formula, symmetry, case, method, remark, result
ordered Sn0.25Ge0.5Si0.25S2, P-4, -, r2SCAN, without LO-TO splitting, top zone-centre optical mode 531 cm⁻¹
InBiS2, C2/m, at 2 GPa, HSE06, -, mean atomic volume 24.9 Å^3/atom
GaAlN2, P3m1, at 3 GPa, LDA, -, reciprocal of the direction-averaged inverse hole effective mass 0.769 m_0
H2HfTe, I4mm, -, PBEsol on HSE06 bands with spin–orbit coupling, doubtful, mean mobility of electrons over crystal directions at 300 K 383.9 cm²/Vs; 300 K electron mobility parallel to the basal plane 345.5 cm²/Vs; hole mobility μ_h at 300 K (averaged over directions) 317.6 cm²/Vs; hole mobility within the (001) plane at 300 K 166.8 cm²/Vs; c-axis μ_p at 300 K 619.2 cm²/Vs
InNbO4 (indium niobate), Pnc2, biaxially strained by +2.4% in the (001) plane, PET-OMat-S (machine-learned potential), -, strain energy 11.39 meV per atom; mean in-plane normal stress in the tension-positive convention 5.907 GPa
GaInN7Sc5, R3m, -, PBEsol, -, "min. optical phonon freq. at Γ (imag. as negative) 74.58 cm⁻¹; relative permittivity ε_r (electronic contribution, averaged over directions) 9.960; average κ_L at 300 K 9.017 W/mK; κ_L perpendicular to c at 300 K 10.62 W/mK; mean κ_lat of the monoisotopic crystal at T = 300 K 9.039 W/mK; isotropically averaged refractive index n(λ → ∞) 3.156"
KRbMg3GeP4, P2, -, r2SCAN, -, min. optical phonon freq. at Γ (imag. as negative) 54.79 cm⁻¹
FK2O2Ru, P-3m1, -, r2SCAN, -, magnetic moment per atom 0.17 Bohr magnetons per atom
PSiTa2, P4mm, cell parameters taken from W2SiP, PBEsol, -, "in-plane ρλ product 9.456 10⁻¹⁶ Ω m²; bulk resistivity × MFP, c direction 23.46 10⁻¹⁶ Ω m²"
CuNi2, P-3m1, -, HSE06, -, magnetic moment per atom 0.54 Bohr magnetons per atom
ordered Mg0.5Hg0.5Se, Pmn2_1, -, r2SCAN+SOC, -, ΔH_f -0.86 eV atom⁻¹
ordered Cd0.125Hg0.125Zn0.75S, P3m1, -, r2SCAN, -, mean atomic volume 21.0 Å^3/atom
Pb2S4SnZn, Pm, -, r2SCAN, -, mean atomic volume 28.2 Å^3/atom
Co5Cu, P-62m, -, r2SCAN, without LO-TO splitting, top zone-centre optical mode 286 cm⁻¹
HgIn2Se2Te2, P2, -, AM05, -, electron effective mass m* 0.08 m_0
BGa2N2P, Imm2, -, r2SCAN, without LO-TO splitting, top zone-centre optical mode 812 cm⁻¹